Simulation summary

Crystal	Symmetry	Case	Functional	Remark	Result
tetragonal LaVO4	I41/amd	-	r2SCAN	-	lattice contribution to the thermal conductivity at 600 K, maximized over direction (Boltzmann equation, r2SCAN functional) 5.01 W m-1 K-1
ecandrewsite (TiZnO$_{3}$)	-	temperature: 600	r2SCAN	-	lattice contribution to the thermal conductivity at 600 K, maximized over direction (Boltzmann equation, r2SCAN functional) 3.50 W m-1 K-1; isotope-pure κ$_{ph}$ at T = 600 K, averaged over directions (BTE, r2SCAN) 3.27 W m-1 K-1; four-phonon scattering fraction for heat-carrying modes at 600 K from the Boltzmann transport equation with r2SCAN 20.8 %; mean free path above which phonons carry half of the heat at 600 K (Boltzmann transport, r²SCAN) 12.1 nm; aa component of the lattice thermal conductivity tensor at 600 K (BTE with r2SCAN force constants) 3.50 W m-1 K-1; r2SCAN lattice thermal conductivity κ$_{L}$ in the b direction at 600 K from the phonon Boltzmann equation 3.50 W m-1 K-1
rock-salt SrO	Fm-3m	-	r2SCAN	-	lattice contribution to the thermal conductivity at 600 K, maximized over direction (Boltzmann equation, r2SCAN functional) 5.91 W m-1 K-1
Ba$_{4}$SiP$_{4}$	P-43n	-	r2SCAN	-	lattice contribution to the thermal conductivity at 600 K, maximized over direction (Boltzmann equation, r2SCAN functional) 1.19 W m-1 K-1
orthorhombic perovskite HfSrO$_{3}$	Pnma	-	r2SCAN	-	lattice contribution to the thermal conductivity at 600 K, maximized over direction (Boltzmann equation, r2SCAN functional) 2.50 W m-1 K-1
SrAl4O7	C2/c	-	r2SCAN	-	lattice contribution to the thermal conductivity at 600 K, maximized over direction (Boltzmann equation, r2SCAN functional) 5.94 W m-1 K-1
Sn$_{2}$CdMgAs$_{4}$	I-4	temperature: 600	r2SCAN	-	lattice contribution to the thermal conductivity at 600 K, maximized over direction (Boltzmann equation, r2SCAN functional) 3.80 W m-1 K-1; isotope-pure κ$_{ph}$ at T = 600 K, averaged over directions (BTE, r2SCAN) 3.79 W m-1 K-1; four-phonon scattering fraction for heat-carrying modes at 600 K from the Boltzmann transport equation with r2SCAN 21.9 %; mean free path above which phonons carry half of the heat at 600 K (Boltzmann transport, r²SCAN) 110.5 nm; aa component of the lattice thermal conductivity tensor at 600 K (BTE with r2SCAN force constants) 3.80 W m-1 K-1; r2SCAN lattice thermal conductivity κ$_{L}$ in the b direction at 600 K from the phonon Boltzmann equation 3.80 W m-1 K-1
Sr4CaO5	R-3m	temperature: 600	r2SCAN	-	lattice contribution to the thermal conductivity at 600 K, maximized over direction (Boltzmann equation, r2SCAN functional) 3.60 W m-1 K-1; isotope-pure κ$_{ph}$ at T = 600 K, averaged over directions (BTE, r2SCAN) 3.50 W m-1 K-1; four-phonon scattering fraction for heat-carrying modes at 600 K from the Boltzmann transport equation with r2SCAN 14.5 %; mean free path above which phonons carry half of the heat at 600 K (Boltzmann transport, r²SCAN) 18.7 nm; aa component of the lattice thermal conductivity tensor at 600 K (BTE with r2SCAN force constants) 3.60 W m-1 K-1; r2SCAN lattice thermal conductivity κ$_{L}$ in the b direction at 600 K from the phonon Boltzmann equation 3.60 W m-1 K-1
Sc$_{2}$SiSe	I4$_{1}$/amd	temperature: 600	r2SCAN	without scattering by electrons; metallic, and in good metals electrons carry most of the heat; the lattice part leaves out scattering by electrons, so may be too high	lattice contribution to the thermal conductivity at 600 K, maximized over direction (Boltzmann equation, r2SCAN functional) 10.98 W m-1 K-1; isotope-pure κ$_{ph}$ at T = 600 K, averaged over directions (BTE, r2SCAN) 10.08 W m-1 K-1; aa component of the lattice thermal conductivity tensor at 600 K (BTE with r2SCAN force constants) 10.98 W m-1 K-1; r2SCAN lattice thermal conductivity κ$_{L}$ in the b direction at 600 K from the phonon Boltzmann equation 10.98 W m-1 K-1; phonon thermal conductivity along the c axis at 600 K from r2SCAN Boltzmann transport calculations 7.64 W m-1 K-1
zircon-type HfSiO$_{4}$	-	-	r2SCAN	-	lattice contribution to the thermal conductivity at 600 K, maximized over direction (Boltzmann equation, r2SCAN functional) 10.36 W m-1 K-1